{"formula": "wurtzite GaN", "sg": "No. 186", "case": "(Vac_{N} + P_{N}) complex, charge 0, spin 1/2, about Cs symmetry, nucleus: Ga with 3 N at 1.96 to 1.97 Å and 1 Ga at 2.65 Å, 3.2 Å from the atom with the most spin", "xc": "HSE", "remark": "the isotropic part lacks core polarization", "A_iso(⁶⁹Ga) [MHz]": 502, "b(⁶⁹Ga) (axial hf term, A∥ = a + 2b) [MHz]": 27.6}
{"formula": "beta-Ga2O3", "sg": "C2/m", "case": "Mg on Ga's site next to a vacancy of O, charge 0, spin 1/2, on the O site with 3 Ga at a mean 1.91 Å and the Ga site with 6 O at a mean 2.00 Å, about C1 symmetry, nucleus: Ga with 5 O at 1.91 to 1.98 Å, 3.52 Å from the atom with the most spin", "xc": "DD-PBE0 on HSE06 geometries", "remark": "this charge is never the stable one; the isotropic part lacks core polarization", "A_iso(⁶⁹Ga) [MHz]": 72.8, "b(⁶⁹Ga) (axial hf term, A∥ = a + 2b) [MHz]": 7.33}
{"formula": "InGaZnO4", "sg": "No. 10", "case": "(Vac_{O} + Vac_{In}) complex, Ga and Zn ordered in rows, charge 0, spin 1/2, on the In site with 6 O at a mean 2.19 Å and the O site with 3 In and 1 Zn at a mean 2.12 Å, about Cs symmetry, nucleus: Ga with 5 O at 1.86 to 2.22 Å, 4.61 Å from the atom with the most spin, mean of 2 alike", "xc": "PBEsol on HSE06 geometries", "remark": "the isotropic part lacks core polarization", "A_iso(⁶⁹Ga) [MHz]": -10.3, "b(⁶⁹Ga) (axial hf term, A∥ = a + 2b) [MHz]": 0.49}
{"formula": "zinc-blende GaAs", "case": "(H_{i} + Vac_{As}) complex, charge -1, spin 1/2, about C1 symmetry, nucleus: Ga with 1 H at 1.58 Å and 3 As at 2.44 to 2.47 Å, 3.92 Å from the atom with the most spin", "xc": "HSE", "remark": "this charge is never the stable one; the isotropic part lacks core polarization", "A_iso(⁶⁹Ga) [MHz]": 124, "b(⁶⁹Ga) (axial hf term, A∥ = a + 2b) [MHz]": 7.60}